{"compound": "Hf2ZrTiO8", "space_group": "I-42m", "system": "neutral Hf vacancy, 24-atom cell", "method": "PW91", "total magnetization of the cell [μB]": 4, "maximum local spin moment [μB]": 0.343}
{"compound": "orthorhombic RhIrO4", "space_group": "No. 65", "system": "neutral O vacancy (VO) (next to 2 Ir and 1 Rh), 24-atom supercell", "method": "RPBE", "D(E) averaged from about 0.4 eV below to about 0.4 eV above EF [states/eV per atom]": 0.512}
{"compound": "trigonal Pr2O3", "space_group": "No. 164", "system": "(0001) surface, thickness t = 5.9 Å", "method": "DFT (PBEsol)", "total magnetic moment per atom [μ_B/atom]": 0.80}
{"compound": "orthorhombic TiOBr", "space_group": "No. 59", "system": "2D form, 2L", "method": "r2SCAN+D3(BJ)", "mean nearest-neighbour distance [Å]": 2.210, "vertical distance between the top and bottom atoms [Å]": 13.08, "mean spacing of neighbouring layers [Å]": 7.934}
{"compound": "Nb3W5Se8S8", "space_group": "P1", "method": "PBE+D3(BJ)", "mean interatomic distance between niobium and its 6 nearest neighbouring atoms [Å]": 2.510}
{"compound": "rhombohedral Fe3Ni2", "space_group": "No. 166", "system": "(0001) surface, thickness t = 12.3 Å", "method": "DFT (PBEsol)", "WF [eV]": 3.88}
{"compound": "zinc-blende Si0.5Ge0.5", "method": "DFT (PBE)", "calculated energy band gap [eV]": 0.61, "lab value": "Si0.5Ge0.5 (alloy, amorphous): optical gap 1.43 eV (film, hydrogenated a-Si,Ge:H, about 50 at.% Ge, magnetron sputtered, Tauc plot)"}
{"compound": "rh-In2O3", "system": "(0001) surface, thickness t = 7.4 Å", "method": "DFT (PBEsol)", "ionization potential (IP) [eV]": 6.65, "lab value": "In2O3 (Ia-3): ionisation energy 8.15 eV"}